crystal & case & theory & remark & result \\
\hline
As substitutional at the W site of freestanding single-layer 2H-WS2 & - & dielectric-dependent range-separated hybrid r²SCAN & - & q_max (stable charge states) 1 e; lower end of the range of stable charges -1 e \\
elementary step HCO* → CH* + O* on CoAl(110) (Al/Co termination, Al(CH3) precoverage 3.3 nm⁻²) & surface cell area 0.91 nm² & r²SCAN+rVV10//rev-vdW-DF2 & the same calculation in rev-vdW-DF2 missed its lab check on clean surfaces' barriers; the energy of spin polarization is rev-vdW-DF2's; the program warned about an electronic state; the slab's lower magnetic state isn't used & activation energy from the adsorbed reactant 0.55 eV; transition-state energy relative to the separately adsorbed products 1.41 eV; ΔE_TS relative to the clean surface (gas-phase reference for both) -0.01 eV \\
Mg-decorated Σ3(111)/[1-10] coherent twin GB in fcc-Cu & solute coverage of 1.51 nm⁻² & GGA-PBEsol & the same calculation in r2SCAN missed its lab check; the solute's site lies off the boundary plane & lowest segregation energy E_seg,min with respect to the most stable solute site in bulk Cu (negative if bound) 0.00 eV \\
interstitial H in amorphous In-Hf-Zn oxide (In:Hf:Zn = 3:1:2) & mean over sites & HSE06 (relaxed in HSE06) + transition-state theory with r²SCAN prefactors & a learned potential made the glass; not checked against measurements; leaves out hops that are too fast for the theory, which lowers the mean & log10 proton-transfer rate constant (s⁻¹) at 400 °C, O–H···O → O···H–O, lowest-barrier hop, q = +1 8.5 \\
amorphous Ga-Zn-O with Ga:Zn = 2:1 & O atom (of a hydroxyl; neighbours Ga at 2.00 Å (which has 3 O), Zn at 2.07 Å (5 O), Zn at 2.23 Å (4 O); H at 0.986 Å; 0.99 Å from the defect) at interstitial H (charge -1; as a hydroxyl; nearest metals Zn at 2.4 Å, Ga at 2.4 Å, Ga at 2.4 Å, Zn at 2.5 Å and Ga at 2.6 Å) & LAK ΔSCF on r²SCAN geometries & a learned potential made the glass; metals trap two of the electrons; includes a lasting rearrangement of the glass; without the cell's charged background, about 0.2 eV higher per unit of positive charge & ΔE_B(O 1s) with respect to the pristine-film O average 0.75 eV \\
GeO2 glass & reaction Ge-O + CH3OH → Ge-OCH3 + H-O of one molecule with one Ge-O bond, breaking one 1.75 Å bond, chosen for its low saddle-point energy, between an attacked Ge with 4 O ligands and a leaving O linking 2 Ge at an angle of 113° & transition-state theory on r²SCAN+rVV10 & not checked against measurements; a learned potential made the glass; the attacked bond doesn't fully break; no tunnelling or back reaction & log10(A/s⁻¹) at 25 °C (ZPE term included in A) 15.0; log10 of the reaction rate constant k in s⁻¹ at 400 °C, starting from the molecular precursor state beside the bond 9.8; log₁₀ of the pseudo-first-order rate constant per bond in s⁻¹, in equilibrium with gas at 1 bar and 400 °C 6.9; log10(A/s⁻¹) at 400 °C (ZPE term included in A) 13.9; log10 of the reaction rate constant k in s⁻¹ at 900 °C, starting from the molecular precursor state beside the bond 11.2; log₁₀ of the pseudo-first-order rate constant per bond in s⁻¹, in equilibrium with gas at 1 bar and 900 °C 6.3 \\
amorphous InGaZnO4 with 6.9 OH/nm² & band of the Si-O stretch of O bonded to Ga and Si (one mode per cell) at the reacting site after the step O-SiH2(NEt2)* + H2O → O-SiH2(OH)* + HNEt2 (earlier: SiH2(NEt2)2 binds at O-H and loses NEt2 as HNEt2), cell area 1.2 nm² & r²SCAN+rVV10 & such values missed their lab check in r2SCAN+rVV10; one small patch, and a learned potential made the glass; the product may have lower forms & harmonic frequency 1012 cm^-1; harmonic vibrational frequency upon H-to-D isotopic substitution 1008 cm^-1 \\
near-interfacial V_O defect with one F atom added, a-La2O3 on a-SiO2 & distance from interface 1 into the amorphous La2O3: 2.4 Å & TASK & one site in one model; the same calculation in HSE06 missed its lab check & (+1/0) charge transition level above the VBM of amorphous La2O3 3.83 eV \\
neutral complex [Cd(C2H4NO2)(OH)(H2O)4] in water & octahedral, singlet, ligand bound by 1 amine N; ligand, in any protonation state: glycinate & ωB97M-V/SMD//B3LYP-D4 with no outer waters & - & Cd charge in Knizia's intrinsic atomic orbital scheme 1.53 e; intrinsic-atomic-orbital partial charge of the glycinate ligand -0.74 e; intrinsic atomic orbital (IAO) charge of the hydroxo ligand -0.82 e; average IAO charge per water ligand 0.01 e; most positive H atomic charge (IAO) 0.425 e \\
amorphous HfO2 with 6.7 OH groups/nm² & O atom (in a molecule with no bond to the surface; bonded to S; one of 2 alike) of intact adsorbed MeSO3H, areal coverage of 0.84 per square nanometer & r²SCAN+rVV10 & one small patch, and a learned potential made the glass; at best metastable, as a reacted form is lower & bond distance R(O–S) 1.43 angstrom; height above the topmost non-hydrogen atom of the adsorbate-free surface 0.7 angstrom \\
OH/Si(111) at 1 ML coverage (one OH on every topmost Si) & etch step (*Si)3Si(OH) + HCl(g) → (*Si)3SiCl + H2O(g) (HCl replacing OH), 1.15 nm² surface cell & HSE06-D3(BJ)//r²SCAN+rVV10 with a ωB97M-V cluster correction & r2SCAN+rVV10 missed its lab check on barriers; a higher saddle may lie on the way; the saddle covers only a later part of the step & forward barrier from the adsorbed state 0.55 eV \\
α-quartz SiO2(0001) with 9.7 geminal silanols per nm² & band of the Si-O stretch of OH bonded to Hf and Si (one mode per cell) at the reacting site after the step O-H* + HfCl4 → O-HfCl3* + HCl, cell area 1.4 nm² & r²SCAN+rVV10 & such values missed their lab check in r2SCAN+rVV10; the product may have lower forms; less sure, as it couples to atoms that were held & harmonic frequency 822 cm^-1; harmonic vibrational frequency upon H-to-D isotopic substitution 812 cm^-1 \\